Calculated properties

α-cristobalite SiO2(101) slab bearing 4.9 single silanols (≡Si-OH) per square nanometer of surface, band of the antisymmetric C-H stretch of CH3 bonded to Al (4 modes per cell) at the reacting site after the step O-SiMe3* + AlMe3 → O-AlMe2* + SiMe4 (earlier: SiMe3(NMe2) binds at O-H and loses NMe2 as HNMe2), cell covering 1.6 square nanometres / rev-vdW-DF2 (remark: such values missed their lab check in r2SCAN+rVV10; the product may have lower forms) / harmonic wavenumber (intensity-weighted mean): 2979 cm-1